First-principles data

We ran Stillinger-Weber (force field) on CdHgZn2S4 (P3m1) (-1% biaxial strain in the (0001) plane) and found that its volume is 22.0 Å³ per atom.